Calculated properties

| Formula | Case | Theory | Remark | Energy of segregation from the most favourable site in bulk CoSi2 (negative if exothermic) [eV] |
|---|---|---|---|---|
| asymmetric 61.9° (1 -5 5)/(-7 -1 1) Σ17 CSL boundary in CoSi2 (CaF2 structure) decorated with C interstitials | site ranked 76 of 107 by stability with a machine-learned interatomic potential (1 = most stable), 0.99 solute atoms/nm² | GGA-PBEsol | not checked against measurements; may depend on the cell's size | 1.25 |